Within r²SCAN+rVV10//rev-vdW-DF2, the reaction cyclo[CCCH(O)CHCH]* → CHCHCCCHO* on Mo(321) (remark: not checked against measurements) is found to have a reaction energy (each species adsorbed separately) of -0.44 eV.

Within rev-vdW-DF2//r²SCAN+rVV10, the reaction Ru(chd)(CO)3 → C9H7O3Ru* + H* (by C-H scission; Ru(chd)(CO)3 = tricarbonyl(1,3-cyclohexadiene)ruthenium) at a full inhibitor layer of butanethiol (bound by BuSH → C4H9S* + ½ H2; 5.7 per nm²), less one molecule per cell, on Ru (0001), bare (1.57 nm² cell) (remark: not checked against measurements; a product has no bond to the surface, and might desorb) is found to have a reaction energy (from the separated reactants to the adsorbed products) of 0.75 eV.

Within ωB97M-V//r²SCAN+rVV10 with a CCSD(T) cluster correction, the reaction O-H* + Ge2H6 → O-GeH2(GeH3)* + H2 on amorphous SiO2 film surface with an areal OH density of 4.1/nm² (1.45 nm² cell) (remark: not checked against measurements; one patch of a glass that a learned potential made; the slab has a lower form) is found to have a reaction energy (from the separated reactants to the adsorbed products) of -0.43 eV, a reaction energy (from the separated reactants to the separated products) of -0.41 eV and a desorption energy of the gaseous product of 0.02 eV.